DFT results

| Compound | Symmetry | Theory | Nearest neighbours (Ga–Al) [Å] | Nearest neighbours (Mg–Ga) [Å] |
|---|---|---|---|---|
| intermetallic Mg5Ga4Al4 | I4/m, #87 | r²SCAN | 2.62 | 2.79 |